Simulation summary

MoC electrode on the HfO2/SiO2 bilayer (1.8 nm/0.7 nm) with 2 N at the O plane and 1 Al at the cap plane by PBEsol -> work of separation 6.30 J/m²
TiC on 2.5 nm HfO2 and 0.7 nm SiO2, oxygen plane with 3 N, contact plane with 4 Al by PBEsol rigid separation -> work of separation 6.13 J/m²
TiN on 2.75 nm HfO2 and 0.4 nm SiO2, cap plane with 2 Sc, oxygen plane with 3 vacant, contact plane with 4 vacant, second plane with 1 O by PBEsol rigid separation -> work of separation 7.75 J/m²
A-type CoSi2 contact on silicon doped to 3 × 10²⁰ cm⁻³ with 2/3 monolayer of boron in atomic plane 2 by PBEsol -> work of separation 3.05 J/m², EF depth into the slab bands 0.00 eV